DFT results

Mn<sub>2</sub>Co<sub>4</sub>SnPb (space group P4/mmm); r2SCAN+rVV10; average DOS within approximately ±0.4 eV of the Fermi level 0.598 states/eV per atom; spin polarization around the Fermi energy -9.15 %; largest atomic spin magnetic moment 3.537 Bohr magnetons; mixing enthalpy with respect to Fm-3m MnCo<sub>2</sub>Sn and Fm-3m MnCo<sub>2</sub>Pb 1.839 meV/atom
K<sub>2</sub>AgCuF<sub>6</sub> (space group I4/mmm); r2SCAN; average DOS within approximately ±0.4 eV of the Fermi level 0.328 states/eV per atom